{"compound": "CsKTi2O12I2", "space_group": "C2", "system": "+2.4% biaxial strain in the (001) plane", "method": "HSE", "average volume per atom [A^3/atom]": 16.9}
{"compound": "Nb3Se4", "space_group": "P63/m, no. 176", "method": "GGA-PBEsol", "formation enthalpy [eV atom⁻¹]": -0.94}
{"compound": "Sn4MgSe5", "space_group": "I4/m, no. 87", "method": "r²SCAN", "me* [mₑ]": 0.20}
{"compound": "NaLi2AcP2", "space_group": "P-3m1", "system": "+1.6% uniaxial strain along [0001]", "method": "HSE", "mean ε_trans [%]": -0.265}
{"compound": "Mn2GeCl6", "space_group": "C2/m", "method": "PBEsol+SOC", "net magnetization [μ_B/atom]": 1.11}
{"compound": "Sc5AgSeS7", "space_group": "R3m", "method": "HSE", "formation enthalpy [eV atom⁻¹]": -1.88}
{"compound": "Pd5MnMg4", "space_group": "P4/mmm, no. 123", "method": "GGA-PBEsol", "remark": "not the ground state", "formation enthalpy [eV atom⁻¹]": -0.58}
{"compound": "Ta3Pd", "space_group": "Cmmm", "system": "at 8 GPa", "method": "r²SCAN", "a [Å]": 3.417, "cell length b [Å]": 4.386, "c-axis length [Å]": 8.798, "density [g/cm3]": 16.35, "average nearest-neighbor distance [Å]": 2.734}